## ordered Zr0.5Ti0.5O2 in Pmc21, S-on-O substitution (next to 2 Zr), 1/16 substitution
DFT-PBE results
length of lattice vector a: 3.887 Å
b-axis lattice constant: 9.404 Å
unit-cell parameter c: 6.025 Å
avg. dopant–NN distance (2 neighbors): 2.456 Å
change in average atomic volume: -3.321 %

## 3R-WS2, atomically thin sheet, 1 monolayer
DFT-PBE results
CBM depth below vacuum: 3.77 eV

## WMoS2Se2 in P3m1, neutral Mo vacancy (next to 3 S and 3 Se), 36-atom cell
PBE+D3(BJ) results
average outward movement of the atoms coordinating the defect site: -0.017 Å
maximum host-atom displacement Δr_max: 0.128 Å

## VAl (110) surface in P4/mmm, 15.1 Å slab
SCAN results
work function Φ: 4.34 eV

## Ti2CoNiSi2 in Pmn21
PW91 results
density of electronic states g(E) within roughly 0.4 eV on either side of the Fermi level: 0.706 states/eV per atom

## ordered CaZr0.5Ti0.5O3 in C2/m
SevenNet-l3i5 (machine-learned potential) results
remark: doubtful: the cell and its end members may not have kept one structure
mixing energy relative to CaTiO3 and CaZrO3 in the Imma structure: 11.65 meV per atom

## K4IrO4 (100) surface in I4/m, 7.8 Å slab
DFT-PBEsol results
net magnetic moment μ: 0.33 μB per atom

## NaLi2N3C3O3 in Cm
MACE-MPA-0+D3(BJ) (machine-learned potential) results
largest normal-mode wavenumber at the simulation cell's Brillouin-zone center: 2269 cm-1
mixing energy relative to NaNCO and LiNCO in the R3m structure: 1.195 meV per atom

## Mo3InTe3 in P63/m, (0001) surface, 6.8 Å film
DFT-PBEsol results
mean nearest-neighbour (NN) spacing: 2.748 Å
distance between the top and bottom atomic planes of the slab: 4.720 Å
smallest interatomic separation: 2.446 Å

## monoclinic Nb6C5 (110) surface, 4.5 Å slab
DFT-PBE results
mean nearest-neighbour (NN) spacing: 2.075 Å
distance between the top and bottom atomic planes of the slab: 3.468 Å
smallest interatomic separation: 2.027 Å

## WMoS4, sheet
DFT-PBE results
VBM depth below vacuum: 5.85 eV

## VWMoSi6 (100) surface in Fmm2, 4.5 Å slab
DFT-PBEsol results
specific surface energy: 2.35 J/m²

## FeCo2PtNi4 in P-4m2, neutral Co-on-Fe antisite, supercell of 32 atoms
r²SCAN+rVV10 results
density of electronic states g(E) within roughly 0.4 eV on either side of the Fermi level: 0.806 states/eV per atom
spin polarisation in the vicinity of the Fermi level: -64.16 %
total magnetization of the cell: 38.8 μB
maximum site-projected spin moment: 2.982 μB

## rhombohedral Sb (0001) surface, 18.4 Å slab
DFT-PBEsol results
mean nearest-neighbour (NN) spacing: 2.915 Å
distance between the top and bottom atomic planes of the slab: 16.31 Å
smallest interatomic separation: 2.913 Å

## Ge5Si2C in P3m1, (11-20) surface, 3.8 Å film
DFT-PBE results
remark: doubtful: it includes the strain energy of another functional's geometry
specific surface energy: 0.38 J/m²

## AlN, (110) film, about 11 Å thick, with Sc for the outermost Al
DFT-HSE06 results
theoretical minimum direct energy gap: 2.535 eV

## zinc blende Sn0.5Ge0.5
DFT-r2SCAN results
V/N: 28.8 Å3/atom

## B2 ScCu (110) surface, 13.8 Å slab
DFT-PBE results
specific surface energy: 1.27 J/m²

## ordered In0.5Ga0.5Se, Cd-on-In substitution in a sheet, 1/9 substitution
SevenNet-0 (machine-learned potential) results
ΔE_sub: 0.57 eV

## TaP in P-6m2, Zr-on-Ta substitution, -1.2% biaxial strain in the (0001) plane, 1/18 doping
DFT-PBE results
ΔE_sub: -0.19 eV

## CoCuSi4 in R-3m
BLYP results
density of electronic states g(E) within roughly 0.2 eV on either side of the Fermi level: 0.271 states/eV per atom

## TiVO4 (100) surface in I-4m2, 3.8 Å slab
DFT-PBEsol results
net magnetic moment μ: 0.14 μB per atom

## α-LiAlO2 (11-20) surface, 7.0 Å slab
HSE06@PBE results
CBM depth below vacuum: 2.03 eV

## W2Ni3Si Laves phase (10-10) surface, 12.3 Å slab
DFT-PBE results
specific surface energy: 2.86 J/m²